Calculated properties

Q: What does r2SCAN meta-GGA give for orthorhombic CrBaHO2 (space group Ama2, #40)?
A: The maximum local magnetic moment is 2.12 Bohr magnetons, the magnetization is 0.00 T and the energy change from FM to the most stable non-FM ordering is -203 meV per magnetic atom.

Task: estimate the r2SCAN meta-GGA result for triclinic V3CrSe3S (space group P1, #1).
Answer: maximum local magnetic moment 3.40 Bohr magnetons and magnetization 0.00 T

Task: estimate the r2SCAN+U result for orthorhombic Ni8Rb9O17 (space group Imm2, #44).
Answer: maximum local magnetic moment 0.92 Bohr magnetons, magnetization 0.15 T and energy change from FM to the most stable non-FM ordering 1 meV per magnetic atom

Task: estimate the r2SCAN+rVV10 result for triclinic Ni2KF8 (space group P-1, #2) (remark: the magnetic order is undecided).
Answer: maximum local magnetic moment 0.82 Bohr magnetons, magnetization 0.08 T and energy change from FM to the most stable non-FM ordering 0.0 meV per magnetic atom

Q: What does r2SCAN+U give for tetragonal V3O4 (space group I41/amd, #141)?
A: The maximum local magnetic moment is 1.81 Bohr magnetons, the magnetization is 0.00 T and the energy change from FM to the most stable non-FM ordering is -68 meV per magnetic atom.

Task: estimate the r2SCAN+U+rVV10 result for CsMn3O6 (space group C2/m).
Answer: maximum local magnetic moment 3.31 Bohr magnetons, magnetization 0.00 T and energy change from FM to the most stable non-FM ordering -17 meV per magnetic atom

Task: estimate the r2SCAN meta-GGA result for cubic Co4Fe9Si3 (space group Fm-3m, #225).
Answer: maximum local magnetic moment 2.94 Bohr magnetons, magnetization 1.80 T, magnitude of the spin polarisation of the Fermi-level density of states 19 % and energy change from FM to the most stable non-FM ordering 34 meV per magnetic atom

Task: estimate the r2SCAN meta-GGA result for tetragonal RhCoV (space group I4mm, #107).
Answer: maximum local magnetic moment 1.67 Bohr magnetons, magnetization 0.31 T and magnitude of the spin polarisation of the Fermi-level density of states 72 %